* SrHOI [P63mc]: SevenNet-0 (machine-learned potential) bulk modulus 31 GPa
* YLaRbKTe3S [Pm]: HISS bulk modulus 30 GPa